Computed values

Calculations on aqueous W-O scission with H₂SO₄ as the etching species (WO₂(OH)-OWO₂OH cluster for WO₃) (reactants plus 3 explicit H2O, preformed etchant complex conc. 1 M, incoming group attaches to the metal first) with PBE0-D3(BJ)/SMD//B3LYP-D4 (remark: this method missed its lab check; includes the metal's uptake of water; the metal may hold too few waters; forms with a further bridge, which can be much lower, were left out) yield a free energy of the pre-reaction complex with respect to the isolated reactants at 25 °C of -16.3 kJ mol⁻¹, a relative Gibbs energy of TS1 (W-O formation, 25 °C, separated reactants taken as zero) of -9.8 kJ mol⁻¹, a free energy of intermediate 1 (bond not yet cleaved, new ligand other than water bound to the metal) at 25 °C with respect to the separated reactants of -11.5 kJ mol⁻¹, a free energy of the second transition state (formation of the W–O bond) relative to the isolated reactants at 25 °C of -8.5 kJ mol⁻¹, a Gibbs free energy of the second intermediate (bond intact, new non-water ligand on the metal) relative to the separated reactants at 25 °C of -29.2 kJ mol⁻¹ and a Gibbs free energy of TS3 (W-O bond cleavage) relative to the separated reactants at 25 °C of 3.7 kJ mol⁻¹.
With PBE0-D3(BJ)/SMD//B3LYP-D4, we obtain for the aqueous cleavage of the In-O bond of In(OH)2(H2O)-OSn(OH)3 (a cluster model of an oxide of In, Ga, Zn or Sn, such as IGZO or ITO) by H2O2 (keeping its O-O bond) (3 additional explicit water molecules, 1 M etchant, pathway in which the metal first binds the incoming group) (remark: this method missed its lab check; includes the metal's uptake of water; the metal may hold too few waters; forms with a further bridge, which can be much lower, were left out) a free energy of the pre-reaction complex with respect to the isolated reactants at 25 °C of -80.7 kJ mol⁻¹, an intermediate free energy referenced to the free reactants (bond not yet broken, entering group other than water bonded to the metal, 25 °C) of -71.5 kJ mol⁻¹, a free energy of the second transition state (In–O bond breaking) relative to the isolated reactants at 25 °C of -28.0 kJ mol⁻¹ and a Gibbs free energy of the product complex relative to the separated reactants at 25 °C of -46.6 kJ mol⁻¹.
Calculations on the aqueous cleavage of the Si-O bond of Si(CH3)(OH)2-OSiH3 (a cluster model of a low-k organosilicate) by H2O2 (keeping its O-O bond) (3 additional explicit H₂O, etchant at 1 mol L⁻¹, associative reaction path) with ωB97M-V/SMD//B3LYP-D4 (remark: this method missed its lab check) yield a free energy of the pre-reaction complex with respect to the isolated reactants at 25 °C of 20.6 kJ mol⁻¹, a relative free energy ΔG of the adduct IM1 at 25 °C (separated reactants taken as zero) of 101.7 kJ mol⁻¹, a ΔG of the second intermediate vs. separated reactants (adduct, 25 °C) of 82.7 kJ mol⁻¹, a Gibbs free energy of TS3 (Si-O bond cleavage) relative to the separated reactants at 25 °C of 83.1 kJ mol⁻¹ and a Gibbs free energy of the product complex relative to the separated reactants at 25 °C of 41.5 kJ mol⁻¹.
Calculations on the aqueous cleavage of the Ti-O bond of Ti(OH)2F-OTi(OH)3 (a cluster model of TiO2) by HF (3 further explicit waters, etchant at 1 mol/L, a path on which the metal first binds the new group) with PBE0-D3(BJ)/SMD//B3LYP-D4 (remark: this method missed its lab check; includes the metal's uptake of water; the metal may hold too few waters; forms with a further bridge, which can be much lower, were left out) yield a free energy of the pre-reaction complex with respect to the isolated reactants at 25 °C of 2.3 kJ mol⁻¹, a relative Gibbs energy of TS1 (Ti-F formation, 25 °C, separated reactants taken as zero) of 13.0 kJ mol⁻¹, an intermediate free energy referenced to the free reactants (bond not yet broken, entering group other than water bonded to the metal, 25 °C) of -27.4 kJ mol⁻¹, a free energy of the second transition state (Ti–O bond breaking) relative to the isolated reactants at 25 °C of 22.8 kJ mol⁻¹ and a Gibbs free energy of the product complex relative to the separated reactants at 25 °C of -7.3 kJ mol⁻¹.
With r²SCAN-D4/SMD//B3LYP-D4, we obtain for the aqueous cleavage of the Si-N bond of Si(NH2)3-NH2 (a cluster model of silicon nitride) by water (6 further explicit waters, in pure water, associative path) (remark: this method missed its lab check) a free energy of the pre-reaction complex with respect to the isolated reactants at 25 °C of 0.0 kJ mol⁻¹, a relative Gibbs energy of TS1 (Si-O formation, 25 °C, separated reactants taken as zero) of 56.8 kJ mol⁻¹, a relative free energy ΔG of the adduct IM1 at 25 °C (separated reactants taken as zero) of -19.4 kJ mol⁻¹, a ΔG of the second intermediate vs. separated reactants (adduct, 25 °C) of -22.6 kJ mol⁻¹, a free energy of the second transition state (Si–N bond breaking) relative to the isolated reactants at 25 °C of -15.1 kJ mol⁻¹ and a Gibbs free energy of the product complex relative to the separated reactants at 25 °C of -88.4 kJ mol⁻¹.
Calculations on the reaction of H₃O⁺(aq) with the TiO₂ model cluster Ti(OH)₃-OTi(OH)₃ that hydrolyzes the Ti–O bond (no extra explicit H2O, [etchant] = 1 M, hydrolytic pathway) with ωB97M-V/C-PCM//B3LYP-D4 (remark: this method missed its lab check; includes the metal's uptake of water; the metal may hold too few waters; with so few waters the separated reactants lie too high, so the etchant seems too reactive; forms with a further bridge, which can be much lower, were left out) yield a free energy of the pre-reaction complex with respect to the isolated reactants at 25 °C of -67.9 kJ mol⁻¹, a free-energy level of the transition state relative to the separated reactants, Ti-O bond scission with H transfer, 25 °C of -3.8 kJ mol⁻¹ and a Gibbs free energy of the product complex relative to the separated reactants at 25 °C of 1.0 kJ mol⁻¹.
With LC-ωPBE-D3(BJ)/SMD//B3LYP-D4, we obtain for F⁻-assisted Ge–Si bond oxidation by H₂O₂ in water for the Ge(SiH₃)₃-SiH₃ cluster model of SiGe (extra explicit H2O: 3, etchant: 1 M and preassociated, oxidation: multistep) (remark: this method missed its lab check) a free energy of the pre-reaction complex with respect to the isolated reactants at 25 °C of 19.6 kJ mol⁻¹, a relative Gibbs energy of TS1 (Si-F formation, 25 °C, separated reactants taken as zero) of 55.9 kJ mol⁻¹, a Gibbs free energy of the intermediate (bond intact) relative to the separated reactants at 25 °C of 42.2 kJ mol⁻¹, a Gibbs energy of the second transition state relative to the separated reactants (Ge-O forms, Si-O forms, Ge-Si breaks and O-O breaks, 25 °C) of 125.5 kJ/mol and a Gibbs free energy of the product complex relative to the separated reactants at 25 °C of -363.1 kJ mol⁻¹.
With PBE0-D3(BJ)/SMD//B3LYP-D4, we obtain for the aqueous cleavage of the Si-N bond of Si(OSi(OH)3)(OH)2-NHSiH3 (a cluster model of nitride with silica on it) by H3PO4 with H3O⁺ (3 further explicit waters, etchant at 1 mol/L, its parts already together, associative path) (remark: this method missed its lab check) a free energy of the pre-reaction complex with respect to the isolated reactants at 25 °C of 5.1 kJ mol⁻¹, a relative Gibbs energy of TS1 (Si-O formation, 25 °C, separated reactants taken as zero) of 21.4 kJ mol⁻¹, a ΔG(separated reactants → intermediate adduct) at 25 °C of -4.0 kJ mol⁻¹, a free energy of the second transition state (Si–N bond breaking) relative to the isolated reactants at 25 °C of 11.6 kJ mol⁻¹ and a Gibbs free energy of the product complex relative to the separated reactants at 25 °C of -54.4 kJ mol⁻¹.
With ωB97M-V/C-PCM//B3LYP-D4, we obtain for Si–N bond cleavage in the silicon nitride cluster model Si(NHSiH₃)(OH)₂-NHSiH₃ by HF with H₃PO₄ in aqueous solution (reactants plus 3 explicit H2O, preformed etchant complex conc. 1 M, associative mechanism) (remark: this method missed its lab check) a free energy of the pre-reaction complex with respect to the isolated reactants at 25 °C of 20.7 kJ mol⁻¹, a free energy of TS1 (Si–F formation with H transfer) relative to the isolated reactants at 25 °C of 38.9 kJ mol⁻¹, a ΔG(separated reactants → intermediate adduct) at 25 °C of 6.0 kJ mol⁻¹, a free energy of the second transition state (Si–N bond breaking) relative to the isolated reactants at 25 °C of 7.2 kJ mol⁻¹ and a Gibbs free energy of the product complex relative to the separated reactants at 25 °C of -47.9 kJ mol⁻¹.
Calculations on Nb-O bond breaking by H2O in the water-solvated NbO(OH)₂-ONbO(OH)₂ cluster model of Nb₂O₅ (model with 3 extra explicit waters, bond hydrolysis in pure water) with r²SCAN-D4/SMD//B3LYP-D4 (remark: this method missed its lab check; includes the metal's uptake of water; the metal may hold too few waters; forms with a further bridge, which can be much lower, were left out) yield a free energy of the pre-reaction complex with respect to the isolated reactants at 25 °C of -37.4 kJ mol⁻¹, a ΔG‡ (Nb–O cleavage, 25 °C, vs. separated reactants) of 0.0 kJ mol⁻¹ and a Gibbs free energy of the product complex relative to the separated reactants at 25 °C of -11.3 kJ mol⁻¹.
Calculations on cleavage of the In-O bond of an In(OH)₂(H₂O)-OZn(OH)(H₂O)₂ model cluster (oxide of In, Ga, Zn or Sn, e.g. IGZO, ITO) by HF in water (3 additional explicit water molecules, 1 M etchant, pathway in which the metal first binds the incoming group) with ωB97M-V/SMD//B3LYP-D4 (remark: this method missed its lab check; includes the metal's uptake of water; the metal may hold too few waters; forms with a further bridge, which can be much lower, were left out) yield a free energy of the pre-reaction complex with respect to the isolated reactants at 25 °C of -42.1 kJ mol⁻¹, a relative Gibbs energy of TS1 (In-F formation, 25 °C, separated reactants taken as zero) of -21.3 kJ mol⁻¹, an intermediate free energy referenced to the free reactants (bond not yet broken, entering group other than water bonded to the metal, 25 °C) of -45.2 kJ mol⁻¹, a free energy of the second transition state (In–O bond breaking) relative to the isolated reactants at 25 °C of -10.5 kJ mol⁻¹ and a Gibbs free energy of the product complex relative to the separated reactants at 25 °C of -28.3 kJ mol⁻¹.
Calculations on the wet HF etch of the Si-O bond in Si(OH)₃-OSi(CH₃)₃, a cluster representing a silylated oxide or low-k film (3 additional explicit H₂O, etchant at 1 mol L⁻¹, associative reaction path) with LC-ωPBE-D3(BJ)/SMD//B3LYP-D4 (remark: this method missed its lab check) yield a free energy of the pre-reaction complex with respect to the isolated reactants at 25 °C of 16.7 kJ mol⁻¹, a G(TS1) − ΣG(isolated reactants) at 25 °C (Si–F bond formation and 2 H transfers) of 63.2 kJ mol⁻¹, a relative free energy ΔG of the adduct IM1 at 25 °C (separated reactants taken as zero) of 56.2 kJ mol⁻¹, a ΔG of the second intermediate vs. separated reactants (adduct, 25 °C) of 38.2 kJ mol⁻¹, a Gibbs free energy of TS3 (Si-O bond cleavage) relative to the separated reactants at 25 °C of 47.7 kJ mol⁻¹ and a Gibbs free energy of the product complex relative to the separated reactants at 25 °C of 19.3 kJ mol⁻¹.
Calculations on the aqueous cleavage of the Ge-Si bond of GeH(SiH3)2-SiH3 (a cluster model of SiGe) by water (helped by NH3) (3 further explicit waters, etchant at 1 mol/L, direct path with no adduct) with r²SCAN-D4/SMD//B3LYP-D4 (remark: this method missed its lab check) yield a free energy of the pre-reaction complex with respect to the isolated reactants at 25 °C of 25.0 kJ mol⁻¹, a Gibbs free energy of the first transition state (Ge–O formation, Ge–Si cleavage and H transfer) relative to the separated reactants at 25 °C of 165.2 kJ mol⁻¹, a ΔG of the intermediate vs. separated reactants (bond broken, new group bound to the center, 25 °C) of 147.5 kJ mol⁻¹, a G(TS2) − G(separated reactants) for H transfer at 25 °C of 143.4 kJ mol⁻¹ and a Gibbs free energy of the product complex relative to the separated reactants at 25 °C of 43.4 kJ mol⁻¹.
Calculations on cleavage of the Si–O bond in Si(OSiH₃)(CH₃)₂-OSiH₃, a molecular model of low-k organosilicate glass, by aqueous H₃PO₄ + H₃O⁺ (reactants plus 3 explicit H2O, preformed etchant complex conc. 1 M, associative mechanism) with r²SCAN-D4/SMD//B3LYP-D4 (remark: this method missed its lab check) yield a free energy of the pre-reaction complex with respect to the isolated reactants at 25 °C of 24.9 kJ mol⁻¹, a free energy of TS1 (Si–O formation with H transfer) relative to the isolated reactants at 25 °C of 87.2 kJ mol⁻¹, a ΔG(separated reactants → intermediate adduct) at 25 °C of 79.5 kJ mol⁻¹, a ΔG‡ of the second TS (Si–O scission with H transfer, 25 °C) measured from the separated reactants of 80.3 kJ mol⁻¹ and a Gibbs free energy of the product complex relative to the separated reactants at 25 °C of 32.9 kJ mol⁻¹.
With LC-ωPBE-D3(BJ)/SMD//B3LYP-D4, we obtain for the wet-etch step in which HF and H₃O⁺ in water jointly break the Si-Ge bond of the SiGe cluster model SiH₃-GeH₃ (with 3 extra waters treated explicitly, 1 mol L⁻¹ preassembled etchant, direct pathway involving no adduct) (remark: this method missed its lab check) a free energy of the pre-reaction complex with respect to the isolated reactants at 25 °C of 27.5 kJ mol⁻¹, a ΔG(TS) vs. isolated reactants at 25 °C (Si–F formation, Si–Ge scission, 3 H transfers) of 133.8 kJ mol⁻¹ and a Gibbs free energy of the product complex relative to the separated reactants at 25 °C of -46.6 kJ mol⁻¹.
Calculations on the aqueous cleavage of the Si-O bond of Si(OH)3-OH by water (2 further explicit waters, in pure water, associative path) with ωB97M-V/SMD//B3LYP-D4 (remark: this method missed its lab check) yield a free energy of the pre-reaction complex with respect to the isolated reactants at 25 °C of 14.3 kJ mol⁻¹, a ΔG(separated reactants → intermediate adduct) at 25 °C of 97.9 kJ mol⁻¹ and a Gibbs free energy of the product complex relative to the separated reactants at 25 °C of 11.8 kJ mol⁻¹.
Calculations on aqueous-phase oxidation of the Ge-Ge bond of GeH(GeH₃)₂-GeH₃ (Ge cluster model) by H₂O₂ + F⁻ (microsolvated by 3 additional waters, 1 M etchant with its components preassociated, oxidation in a single step) with ωB97M-V/C-PCM//B3LYP-D4 (remark: this method missed its lab check) yield a free energy of the pre-reaction complex with respect to the isolated reactants at 25 °C of 38.0 kJ mol⁻¹, a relative Gibbs energy of the TS referenced to separated reactants (2 Ge-O bonds formed, Ge-Ge bond broken, O-O bond broken, H transferred, 25 °C) of 158.8 kJ mol⁻¹ and a Gibbs free energy of the product complex relative to the separated reactants at 25 °C of -295.7 kJ mol⁻¹.
With ωB97M-V/SMD//B3LYP-D4, we obtain for the aqueous cleavage of the Ge-O bond of Ge(GeH3)2(OH)-OGeH3 (a cluster model of germanium's native oxide) by H2O2 (keeping its O-O bond) (3 further explicit waters, etchant at 1 mol/L, associative path) (remark: this method missed its lab check) a free energy of the pre-reaction complex with respect to the isolated reactants at 25 °C of 15.8 kJ mol⁻¹, a relative free energy ΔG of the adduct IM1 at 25 °C (separated reactants taken as zero) of 89.3 kJ mol⁻¹, a ΔG of the second intermediate vs. separated reactants (adduct, 25 °C) of 81.2 kJ mol⁻¹, a ΔG of TS3 vs. separated reactants (Ge-O bond breaking, 2 H transfers, 25 °C) of 90.5 kJ mol⁻¹ and a Gibbs free energy of the product complex relative to the separated reactants at 25 °C of 22.0 kJ mol⁻¹.
Calculations on OH⁻-induced Si–Si cleavage of Si(SiH₃)(OH)₂-SiH₃ in water (cluster model for Si) (4 additional explicit H₂O, etchant at 1 mol L⁻¹, associative reaction path) with r²SCAN-D4/SMD//B3LYP-D4 (remark: this method missed its lab check) yield a free energy of the pre-reaction complex with respect to the isolated reactants at 25 °C of -27.4 kJ mol⁻¹, a relative Gibbs energy of TS1 (Si-O formation, 25 °C, separated reactants taken as zero) of 31.8 kJ mol⁻¹, a relative free energy ΔG of the adduct IM1 at 25 °C (separated reactants taken as zero) of 12.9 kJ mol⁻¹, a relative free energy of the bond-cleaved second intermediate bearing a new group on its center (25 °C, sum of isolated reactants set to zero) of -17.4 kJ mol⁻¹, a relative Gibbs energy of the third transition state (hydrogen transfer, 25 °C, separated reactants = 0) of -21.9 kJ mol⁻¹ and a Gibbs free energy of the product complex relative to the separated reactants at 25 °C of -124.3 kJ mol⁻¹.
With LC-ωPBE-D3(BJ)/SMD//B3LYP-D4, we obtain for the reaction of H₃O⁺(aq) with the SiO₂ model cluster Si(OH)₃-OSiH₃ that hydrolyzes the Si–O bond (6 additional explicit H₂O, etchant at 1 mol L⁻¹, associative reaction path) (remark: this method missed its lab check; probably too high, as the hydronium must stay beside the bond) a free energy of the pre-reaction complex with respect to the isolated reactants at 25 °C of 22.1 kJ mol⁻¹, a relative Gibbs energy of TS1 (Si-O formation, 25 °C, separated reactants taken as zero) of 65.1 kJ mol⁻¹, a ΔG(separated reactants → intermediate adduct) at 25 °C of 59.2 kJ mol⁻¹, a Gibbs energy change from the separated reactants to transition state 2 (Si–O bond scission accompanied by 2 hydrogen transfers) at 25 °C of 72.3 kJ mol⁻¹ and a Gibbs free energy of the product complex relative to the separated reactants at 25 °C of 39.6 kJ mol⁻¹.
With LC-ωPBE-D3(BJ)/SMD//B3LYP-D4, we obtain for the wet HF etch of the Si-O bond in Si(CH₂Cl)(CH₃)₂-OSiH₃, a cluster representing a silylated oxide or low-k film (3 additional explicit H₂O, etchant at 1 mol L⁻¹, associative reaction path) (remark: this method missed its lab check) a free energy of the pre-reaction complex with respect to the isolated reactants at 25 °C of 30.3 kJ mol⁻¹, a ΔG(separated reactants → intermediate adduct) at 25 °C of 104.6 kJ mol⁻¹ and a Gibbs free energy of the product complex relative to the separated reactants at 25 °C of 26.2 kJ mol⁻¹.
With DLPNO-CCSD(T)/CBS//B3LYP-D4 plus ωB97M-V/SMD solvation, we obtain for the aqueous cleavage of the Si-C bond of Si(OH)3-CH3 (a cluster model of a low-k organosilicate) by F⁻ (2 further explicit waters, etchant at 1 mol/L, associative path) (remark: this method missed its lab check) a free energy of the pre-reaction complex with respect to the isolated reactants at 25 °C of 1.6 kJ mol⁻¹, a relative Gibbs energy of TS1 (Si-F formation, 25 °C, separated reactants taken as zero) of 46.0 kJ mol⁻¹, a ΔG(separated reactants → intermediate adduct) at 25 °C of 28.8 kJ mol⁻¹, a relative free energy of TS2 at 25 °C (Si-C cleavage and H transfer, separated reactants taken as zero) of 144.0 kJ mol⁻¹ and a Gibbs free energy of the product complex relative to the separated reactants at 25 °C of -71.1 kJ mol⁻¹.
Calculations on the aqueous cleavage of the Ge-Ge bond of GeH(GeH3)(OH)-GeH3 (a cluster model of germanium) by HF with H3O⁺ (3 further explicit waters, etchant at 1 mol/L, its parts already together, associative path) with r²SCAN-D4/SMD//B3LYP-D4 (remark: this method missed its lab check) yield a free energy of the pre-reaction complex with respect to the isolated reactants at 25 °C of 9.8 kJ mol⁻¹, a free energy of TS1 (Ge–F formation with H transfer) relative to the isolated reactants at 25 °C of 18.4 kJ mol⁻¹, a relative free energy ΔG of the adduct IM1 at 25 °C (separated reactants taken as zero) of 12.2 kJ mol⁻¹, a ΔG_TS2 (Ge-Ge breaking, T = 25 °C, relative to the free reactants) of 143.5 kJ mol⁻¹, a relative free energy of the bond-cleaved second intermediate bearing a new group on its center (25 °C, sum of isolated reactants set to zero) of 137.1 kJ mol⁻¹ and a Gibbs free energy of the product complex relative to the separated reactants at 25 °C of -0.2 kJ mol⁻¹.
With ωB97M-V/C-PCM//B3LYP-D4, we obtain for the aqueous reaction Si(OH)₃-NHSi(NH₂)₃ + HF + H₃O⁺ (Si–N cleavage, silicon nitride cluster model) (reactants plus 3 explicit H2O, preformed etchant complex conc. 1 M, associative mechanism) (remark: this method missed its lab check) a free energy of the pre-reaction complex with respect to the isolated reactants at 25 °C of -48.5 kJ mol⁻¹, a relative Gibbs energy of TS1 (Si-F formation, 25 °C, separated reactants taken as zero) of -30.6 kJ mol⁻¹, a relative free energy ΔG of the adduct IM1 at 25 °C (separated reactants taken as zero) of -48.0 kJ mol⁻¹, a G(TS2) − G(separated reactants) for H transfer at 25 °C of -14.8 kJ mol⁻¹, a ΔG of the second intermediate vs. separated reactants (adduct, 25 °C) of -74.3 kJ mol⁻¹ and a Gibbs free energy of TS3 (Si-N bond cleavage) relative to the separated reactants at 25 °C of -64.4 kJ mol⁻¹.